Computed values

Compound & System & Method & Remark & Enthalpy at 298 K relative to the separated reactants [kJ/mol] \\
\hline
the product complex of the gas-phase reaction Ru(EtCp)2 + Si(NH2)4 → Ru(NHSi(NH2)3)(EtCp) + EtCpH & singlet; second reactant: a molecular model of an amino group; surface modeled: silicon nitride; EtCpH: 1-ethylcyclopentadiene & PW6B95-D3(BJ)//ωB97X-D3(BJ) & not checked against measurements & 163.0 \\
pre-reactive complex in the gas-phase reaction of MoCl$_{5}$ with HOSiH$_{2}$OSiH$_{2}$OH to give Mo(OSiH$_{2}$OSiH$_{2}$OH)Cl$_{4}$ and HCl & doublet; second reactant: a molecular model of a pair of neighbouring silanols; surface modeled: silica & ωB97M-V//ωB97X-D3(BJ) & not checked against measurements & -70.3 \\
prereaction complex for gas-phase formation of RhH(CH$_{2}$CHCH$_{2}$)(NH$_{2}$)(CO) from Rh(CH$_{2}$CHCH$_{2}$)(CO) and NH$_{3}$ by oxidative addition (OA) & calculated as a singlet & ωB97M-V//ωB97X-D3(BJ) & not checked against measurements & -115.1 \\
entrance-channel complex of the gas-phase RhCl(PF3)2 + Zn(C2H5)2 → Rh(C2H5)(PF3)2 + Zn(C2H5)Cl exchange reaction & spin multiplicity 1 & PW6B95-D3(BJ)//ωB97X-D3(BJ) & not checked against measurements & -82.5 \\
reactant complex (RC) for the abstraction RhCl(PF3)2(g) + H(g) → Rh(PF3)2(g) + HCl(g) & spin multiplicity 2 & PBE0-D3(BJ)//ωB97X-D3(BJ) & not checked against measurements & -175.7 \\
product complex of the vapor-phase ligand redistribution Nb(CH$_{3}$)$_{3}$Cl$_{2}$ + Al(CH$_{3}$)$_{3}$ → Nb(CH$_{3}$)$_{4}$Cl + Al(CH$_{3}$)$_{2}$Cl & calculated as a singlet & PBE0-D3(BJ)//ωB97X-D3(BJ) & not checked against measurements & -67.1 \\
reactant adduct in the vapor-phase protolysis step MoO$_{2}$Cl$_{2}$ + N$_{2}$H$_{4}$ → MoO$_{2}$(NH$_{2}$NH)Cl + HCl & calculated as a singlet & ωB97M-V//ωB97X-D3(BJ) & not checked against measurements & -82.0 \\
product complex in the WCl$_{4}$ + SiH$_{3}$Cl abstraction channel of the gas-phase WCl$_{5}$ + SiH$_{3}$ reaction & on the triplet surface & r²SCAN-D4//ωB97X-D3(BJ) & not checked against measurements; strong spin-orbit coupling is left out & -191.8 \\